Computed values

At the r2SCAN on r2SCAN+rVV10 geometries level, an O atom (in C5O5W; bonded to C; O-C 1.14 Å; one of 2 alike) of the adsorbed product of the step W(CO)6 → W(CO)5* + CO on hydroxylated m-HfO<sub>2</sub>(-111) with terminal and bridging OH coverages of 2.3 and 2.3 nm⁻² (coverage 0.76 per nm²) (remark: the product may have lower forms) shows a Q<sub>Bader</sub> of O (ground state) of -1.14 e, a net Bader charge of the core-ionized oxygen atom, core-hole charge included of -0.69 e, a screening electrons gained by the adsorbate with the core hole (Bader count, which overstates charge transfer) of 0.15 and a difference between the highest and lowest initial-state O 1s shifts of like atoms of 0.15 eV.